Formula	Space group	System	Theory	Remark	log10 of the nitrogen solubility (atoms per host atom) at 100 °C	log10 of the nitrogen solubility (atoms per host atom) at 400 °C	log10 of the nitrogen solubility (atoms per host atom) at 800 °C
Nb	Im-3m	N at an interstitial site (N_i), at 1 bar N2, assuming no compound formation	DFT-r2SCAN	this method missed its lab check on heats of solution; beyond the dilute limit, so only a formal value	34.5	17.4	9.5